First-principles data

PET-MAD, by classical dynamics run on cubic Sr2CoTaO6 [No. 225], element: O, temperature: 1200, vacancies: 2 (remark: an upper limit) finished: log₁₀ of the oxygen self-diffusion coefficient (or its upper limit) from molecular dynamics with a universal machine-learning potential at 1200 K with 2% of O sites vacant = -7.12 cm²/s, log₁₀ σ_O (ionic, 1200 K, 2% of O sites vacant, universal-potential MD, value or upper limit) = -1.64 S/cm
PET-MAD, by classical dynamics run on LaBi3O6 [P2/c], element: O, temperature: 1200, vacancies: 2 finished: log₁₀ of the oxygen self-diffusion coefficient (or its upper limit) from molecular dynamics with a universal machine-learning potential at 1200 K with 2% of O sites vacant = -5.05 cm²/s, log₁₀ σ_O (ionic, 1200 K, 2% of O sites vacant, universal-potential MD, value or upper limit) = 0.39 S/cm, Arrhenius barrier E_act for O diffusion at a vacancy fraction of 2% on O sites, by MD with a universal ML force field = 0.45 eV